DFT results

Calculations on orthorhombic SrLaInSeS<sub>3</sub> in Pnma with r2SCAN+rVV10 yield an energy of formation of -1.86 eV per atom.

Calculations on BaMg2O3 in Immm with DFT (r2SCAN) yield an energy of formation of -2.85 eV per atom.